Calculated properties

According to DFT-HSE06, dibasic lead sulfate in Cmcm, No. 63 has a calculated smallest direct band-gap energy Eg,dir of 3.90 eV.
At the DFT-r2SCAN level, In3Li3O7Rb2 in P31m, No. 157 shows a net magnetization of 0.00 μB per atom.
At the DFT-r2SCAN level, calcium selenite in P41, No. 76 shows a net magnetization of 0.00 μB per atom.
According to DFT-HSE06, ZnBrCl in Pmm2 has a calculated bandgap of 4.33 eV.